Calculations on a freestanding (011)-oriented HfO2 thin film 8 cation layers thick, cut from the ferroelectric orthorhombic Pca2_1 phase (polar axis along c, under -1.5% biaxial strain, 1 OH⁻ adsorbed on the positive surface and 1 H⁺ on the negative surface per 36 Å² cell) with LDA on r²SCAN+rVV10 geometries (remark: not checked against measurements; sensitive to the arrangement of H) yield a vacuum level at the polarization's positive face minus that at its negative face of 0.76 eV.